When the aqueous-phase hydrolysis of the Ge-Se linkage by H3O⁺ in the GeH2(OH)-SeGeH3 cluster representing GeSe (associative pathway, 3 additional explicit waters, etchant concentration 1 mol/L) is calculated with ωB97M-V/SMD//B3LYP-D4 (remark: this method missed its lab check; the change with temperature is unreliable; probably too high, as the hydronium must stay beside the bond), the Gibbs energy barrier at 80 °C (largest rise from the reactants or any minimum reached first) is 111.0 kJ/mol, the log10 of the Eyring rate per bond in s⁻¹ (80 °C, 1 mol/L of etchant) is -3.6, the Gibbs energy barrier at 160 °C (largest rise from the reactants or any minimum reached first) is 127.2 kJ/mol and the log10 of the Eyring rate per bond in s⁻¹ (160 °C, 1 mol/L of etchant) is -2.4. When the rupture of the Si–N linkage of SiF3–NHSiF3 (a molecular model of silicon nitride) on reaction with the F⁻ ion in water (associative pathway, 3 additional explicit waters, etchant concentration 1 mol/L) is calculated with ωB97M-V/SMD//B3LYP-D4 (remark: this method missed its lab check; the change with temperature is unreliable; ωB97M-V's Si-N barriers are far below those from measured etch rates), the Gibbs energy barrier at 80 °C (largest rise from the reactants or any minimum reached first) is 60.1 kJ/mol and the log10 of the Eyring rate per bond in s⁻¹ (80 °C, 1 mol/L of etchant) is 4.0. When the aqueous cleavage of the Si-O bond of Si(OH)2-O in the ring Si(OH)2O(SiH2O)2 (a cluster model of strained SiO2) by two HF (reactants plus 3 explicit H2O, preformed etchant complex conc. 1 M, associative mechanism) is calculated with ωB97M-V/SMD//B3LYP-D4 (remark: this method missed its lab check; the change with temperature is unreliable), the Gibbs energy barrier at 80 °C (largest rise from the reactants or any minimum reached first) is 65.2 kJ/mol and the log10 of the Eyring rate per bond in s⁻¹ (80 °C, 1 mol/L of preassociated etchant) is 3.2. We ran ωB97M-V/SMD//B3LYP-D4 on the aqueous cleavage of the Si-As bond of SiF3-AsH2 (a cluster model of arsenic-doped silicon) by water (model with 3 extra explicit waters, reacting associatively in pure water) (remark: this method missed its lab check; the change with temperature is unreliable) and found that its Gibbs energy barrier at 80 °C (largest rise from the reactants or any minimum reached first) is 64.6 kJ/mol, its log10 of the Eyring rate per bond in s⁻¹ (80 °C, in pure water) is 3.3, its Gibbs energy barrier at 160 °C (largest rise from the reactants or any minimum reached first) is 77.9 kJ/mol and its log10 of the Eyring rate per bond in s⁻¹ (160 °C, in pure water) is 3.6. We ran ωB97M-V/SMD//B3LYP-D4 on the Si(OH)3-Si(SiH3)2GeH3/F⁻ etch reaction (SiGe cluster model, Si-Si bond breaking, aqueous) (associative pathway, 3 additional explicit waters, etchant concentration 1 mol/L) (remark: this method missed its lab check; the change with temperature is unreliable) and found that its Gibbs energy barrier at 80 °C (largest rise from the reactants or any minimum reached first) is 49.0 kJ/mol and its log10 of the Eyring rate per bond in s⁻¹ (80 °C, 1 mol/L of etchant) is 5.6. We ran ωB97M-V/SMD//B3LYP-D4 on the cluster-model (Si10, H-capped, (111)-like) corner SiH-Si bond under oxidation by H2O2 with HF in aqueous solution (1 mol dm⁻³ preassociated etchant, 3 further water molecules treated explicitly, oxidation in one elementary step) (remark: this method missed its lab check; the change with temperature is unreliable) and found that its Gibbs energy barrier at 80 °C (largest rise from the reactants or any minimum reached first) is 143.1 kJ/mol and its log10 of the Eyring rate per bond in s⁻¹ (80 °C, 1 mol/L of preassociated etchant) is -8.3. We ran ωB97M-V/SMD//B3LYP-D4 on aqueous Si-N acid hydrolysis of SiF3-NHSiF3 (SiN cluster model) with H3O⁺ (associative pathway, 3 additional explicit waters, etchant concentration 1 mol/L) (remark: this method missed its lab check; the change with temperature is unreliable; probably too high, as the hydronium must stay beside the bond; ωB97M-V's Si-N barriers are far below those from measured etch rates) and found that its Gibbs energy barrier at 80 °C (largest rise from the reactants or any minimum reached first) is 61.8 kJ/mol, its log10 of the Eyring rate per bond in s⁻¹ (80 °C, 1 mol/L of etchant) is 3.7, its Gibbs energy barrier at 160 °C (largest rise from the reactants or any minimum reached first) is 79.4 kJ/mol and its log10 of the Eyring rate per bond in s⁻¹ (160 °C, 1 mol/L of etchant) is 3.4. When the Si–Si cleavage step in silicon wet etching by aqueous HF2⁻ with NH4⁺ (cluster model SiH(OH)2-SiH3) (reactants plus 3 explicit H2O, preformed etchant complex conc. 1 M, associative mechanism) is calculated with ωB97M-V/SMD//B3LYP-D4 (remark: this method missed its lab check; the change with temperature is unreliable), the Gibbs energy barrier at 80 °C (largest rise from the reactants or any minimum reached first) is 69.2 kJ/mol and the log10 of the Eyring rate per bond in s⁻¹ (80 °C, 1 mol/L of preassociated etchant) is 2.6. When hydrolysis of the Si–O bond in SiF3-OHf(OH)3 (hafnium silicate cluster model) by water in aqueous solution (model with 3 extra explicit waters, reacting associatively in pure water) is calculated with ωB97M-V/SMD//B3LYP-D4 (remark: this method missed its lab check; the change with temperature is unreliable; the metal has fewer neighbors than in many solids, so may react far more easily than its film; the metal may hold too few waters; forms with a further bridge, which can be much lower, were left out), the Gibbs energy barrier at 80 °C (largest rise from the reactants or any minimum reached first) is 46.2 kJ/mol, the log10 of the Eyring rate per bond in s⁻¹ (80 °C, in pure water) is 6.0, the Gibbs energy barrier at 160 °C (largest rise from the reactants or any minimum reached first) is 47.7 kJ/mol and the log10 of the Eyring rate per bond in s⁻¹ (160 °C, in pure water) is 7.2. We ran ωB97M-V/SMD//B3LYP-D4 on the aqueous cleavage of the Si-O bond of Si(OSi(OH)3)F2-OSi(OH)3 (a cluster model of SiO2) by HF2⁻ (associative pathway, 3 additional explicit waters, etchant concentration 1 mol/L) (remark: this method missed its lab check; the change with temperature is unreliable) and found that its Gibbs energy barrier at 80 °C (largest rise from the reactants or any minimum reached first) is 31.2 kJ/mol and its log10 of the Eyring rate per bond in s⁻¹ (80 °C, 1 mol/L of etchant) is 8.2. When Ga-Sb bond oxidation in an aqueous medium with Br2 as the oxidizing agent (GaSb represented by a GaCl2(H2O)-SbH2 cluster) (stepwise oxidation mechanism, 3 additional explicit waters, etchant concentration 1 mol/L) is calculated with ωB97M-V/SMD//B3LYP-D4 (remark: this method missed its lab check; the change with temperature is unreliable; a deeper minimum may come first, from which it would be higher; rough, as its top isn't a saddle; the metal has fewer neighbors than in many solids, so may react far more easily than its film; the metal may hold too few waters; ωB97M-V's barriers on metals are below measured ones), the Gibbs energy barrier at 80 °C (largest rise from the reactants or any minimum reached first) is 18.2 kJ/mol and the log10 of the Eyring rate per bond in s⁻¹ (80 °C, 1 mol/L of etchant) is 10.2. We ran ωB97M-V/SMD//B3LYP-D4 on the edge-site SiH(OH)-Si bond of a Si10 cluster model of H-terminated Si(100), oxidized in water by a H2O2 + NH3 mixture (microsolvated by 3 additional waters, 1 M etchant with its components preassociated, oxidation via a stepwise route) (remark: this method missed its lab check; the change with temperature is unreliable) and found that its Gibbs energy barrier at 80 °C (largest rise from the reactants or any minimum reached first) is 59.9 kJ/mol and its log10 of the Eyring rate per bond in s⁻¹ (80 °C, 1 mol/L of preassociated etchant) is 4.0. When Ge-Ge scission by NH2O⁻(aq) (Ge model cluster: Ge(GeH3)2(OH)-GeH3) (associative pathway, 3 additional explicit waters, etchant concentration 1 mol/L) is calculated with ωB97M-V/SMD//B3LYP-D4 (remark: this method missed its lab check; the change with temperature is unreliable; ωB97M-V's barriers for Ge and SiGe are far above those from measured etch rates), the Gibbs energy barrier at 80 °C (largest rise from the reactants or any minimum reached first) is 89.4 kJ/mol and the log10 of the Eyring rate per bond in s⁻¹ (80 °C, 1 mol/L of etchant) is -0.4. When the aqueous cleavage of the Si-H bond of Si(OSiH3)(SiH3)2-H (a cluster model of silicon's native oxide) by water (helped by NH3) (3 further explicit waters, etchant at 1 mol/L, associative path) is calculated with ωB97M-V/SMD//B3LYP-D4 (remark: this method missed its lab check; the change with temperature is unreliable), the Gibbs energy barrier at 80 °C (largest rise from the reactants or any minimum reached first) is 78.6 kJ/mol and the log10 of the Eyring rate per bond in s⁻¹ (80 °C, 1 mol/L of etchant) is 1.2. When the cleavage of the Ga–O bond by H3PO4 in water for the GaF2(H2O)-OGa(OH)2(H2O) cluster model of Ga2O3 (with 3 extra explicit water molecules and 1 M etchant, route where the new group first attaches to the metal) is calculated with ωB97M-V/SMD//B3LYP-D4 (remark: this method missed its lab check; the change with temperature is unreliable; the metal has fewer neighbors than in many solids, so may react far more easily than its film; the metal may hold too few waters; ωB97M-V's barriers on metals are below measured ones; forms with a further bridge, which can be much lower, were left out), the Gibbs energy barrier at 80 °C (largest rise from the reactants or any minimum reached first) is 32.9 kJ/mol, the log10 of the Eyring rate per bond in s⁻¹ (80 °C, 1 mol/L of etchant) is 8.0, the Gibbs energy barrier at 160 °C (largest rise from the reactants or any minimum reached first) is 34.4 kJ/mol and the log10 of the Eyring rate per bond in s⁻¹ (160 °C, 1 mol/L of etchant) is 8.8. When the aqueous cleavage of the Ga-O bond of Ga(OH)2(H2O)-OZn(OH)(H2O)2 (a cluster model of an oxide of In, Ga, Zn or Sn, such as IGZO or ITO) by water (hydrolyzed in pure water, 3 more waters included explicitly) is calculated with ωB97M-V/SMD//B3LYP-D4 (remark: this method missed its lab check; the change with temperature is unreliable; the metal has fewer neighbors than in many solids, so may react far more easily than its film; the metal may hold too few waters; ωB97M-V's barriers on metals are below measured ones; forms with a further bridge, which can be much lower, were left out), the Gibbs energy barrier at 80 °C (largest rise from the reactants or any minimum reached first) is 34.0 kJ/mol, the log10 of the Eyring rate per bond in s⁻¹ (80 °C, in pure water) is 7.8, the Gibbs energy barrier at 160 °C (largest rise from the reactants or any minimum reached first) is 45.7 kJ/mol and the log10 of the Eyring rate per bond in s⁻¹ (160 °C, in pure water) is 7.4. We ran ωB97M-V/SMD//B3LYP-D4 on Si-Ge bond oxidation in an aqueous medium with HO2⁻ as the oxidant (SiGe represented by a SiH2(GeH3)-GeH3 cluster) (multistep oxidation pathway, [etchant] = 1 M, without additional explicit water) (remark: this method missed its lab check; the change with temperature is unreliable; another path, with a much lower barrier, may be taken instead; with so few waters the barrier may be far off; ωB97M-V's barriers for Ge and SiGe are far above those from measured etch rates) and found that its Gibbs energy barrier at 80 °C (largest rise from the reactants or any minimum reached first) is 34.8 kJ/mol and its log10 of the Eyring rate per bond in s⁻¹ (80 °C, 1 mol/L of etchant) is 7.7. When the aqueous cleavage of the Ge-Ge bond of Ge(GeH3)(OH)2-GeH3 (a cluster model of germanium) by F⁻ (no further explicit waters, etchant at 1 mol/L, associative path) is calculated with ωB97M-V/SMD//B3LYP-D4 (remark: this method missed its lab check; the change with temperature is unreliable; with so few waters the barrier may be far off; ωB97M-V's barriers for Ge and SiGe are far above those from measured etch rates), the Gibbs energy barrier at 80 °C (largest rise from the reactants or any minimum reached first) is 71.9 kJ/mol and the log10 of the Eyring rate per bond in s⁻¹ (80 °C, 1 mol/L of etchant) is 2.2. When the Si–N bond-breaking reaction of Si(NHSiH3)(OH)2-NHSiH3 (a cluster representing silicon nitride) with HF and H3PO4 in water (reactants plus 3 explicit H2O, preformed etchant complex conc. 1 M, associative mechanism) is calculated with ωB97M-V/SMD//B3LYP-D4 (remark: this method missed its lab check; the change with temperature is unreliable; ωB97M-V's Si-N barriers are far below those from measured etch rates), the Gibbs energy barrier at 80 °C (largest rise from the reactants or any minimum reached first) is 51.0 kJ/mol, the log10 of the Eyring rate per bond in s⁻¹ (80 °C, 1 mol/L of preassociated etchant) is 5.3, the Gibbs energy barrier at 160 °C (largest rise from the reactants or any minimum reached first) is 69.1 kJ/mol and the log10 of the Eyring rate per bond in s⁻¹ (160 °C, 1 mol/L of preassociated etchant) is 4.6. When the Si–H oxidation reaction between SiF3-H and H2SO5 in water (microsolvated by 3 additional waters, 1 M etchant with its components preassociated, oxidation via a stepwise route) is calculated with ωB97M-V/SMD//B3LYP-D4 (remark: this method missed its lab check; the change with temperature is unreliable), the Gibbs energy barrier at 80 °C (largest rise from the reactants or any minimum reached first) is 113.4 kJ/mol, the log10 of the Eyring rate per bond in s⁻¹ (80 °C, 1 mol/L of preassociated etchant) is -3.9, the Gibbs energy barrier at 130 °C (largest rise from the reactants or any minimum reached first) is 122.4 kJ/mol and the log10 of the Eyring rate per bond in s⁻¹ (130 °C, 1 mol/L of preassociated etchant) is -2.9.